DFT results

BEEF-vdW run on HfMn₂Ta(110) surface (P4/mmm), 8.7 Å slab finished: density of states N(E) averaged over approximately E_F ± 0.2 eV = 0.940 states/eV per atom, near-E_F spin polarization = -42.71 %, max. atomic spin moment m_s = 1.891 Bohr magnetons